Calculated properties

1. grain-boundary diffusion of Mo along the (11-24)[1-100] symmetric tilt boundary of hcp Ru: DFT-PBEsol (remark: the same calculation in r2SCAN missed its lab check) energy of the substitutional Mo above the most stable state of Mo there 0.00 eV, energy of the pair of substitutional Mo and a vacancy on Ru sites above the most stable state of Mo there 1.07 eV, energy of the Mo interstitial or interstitialcy above the most stable state of Mo there 1.34 eV
2. Mo diffusion along the Σ3 (111)[1-10] symmetric tilt grain boundary in bcc W: DFT-PBEsol (remark: the same calculation in r2SCAN missed its lab check) energy of the substitutional Mo above the most stable state of Mo there 0.00 eV, energy of the pair of substitutional Mo and a vacancy on W sites above the most stable state of Mo there 1.31 eV, energy of the Mo interstitial or interstitialcy above the most stable state of Mo there 0.94 eV